Simulation summary

MnCo2Pt9 (P4/mmm) / LDA (VWN) / calculated band-gap energy 0.00 eV